First-principles data

compound, space group, system, functional, result
Ba2InSbSe5, "P2_1, #4", -, PBEsol, unit-cell edge length a 4.279 Å; unit cell dimension b 12.98 Å; lattice constant c 9.680 Å; conventional unit cell angle β 102.7 deg
α-gallia, -, "As_Ga, 1-in-16 replacement", HSE06, unit-cell edge length a 5.010 Å; lattice constant c 13.52 Å; average nearest-neighbor distance at the 6-coordinate dopant site 2.115 Å; relative change in volume per atom 1.795 %
Hf2Ti2BiSb, "I4mm, #107", "Cd_Sb, 1-in-5 replacement", r2SCAN, unit-cell edge length a 3.972 Å; lattice constant c 15.75 Å; average nearest-neighbor distance at the 9-coordinate dopant site 2.857 Å; relative change in volume per atom -0.051 %
sodium ferrite (NaFeO2), "Pc, #7", "Co_Fe, 1-in-8 replacement", HSE06, unit-cell edge length a 5.709 Å; unit cell dimension b 7.062 Å; lattice constant c 5.402 Å; average nearest-neighbor distance at the 4-coordinate dopant site 1.852 Å; relative change in volume per atom -0.178 %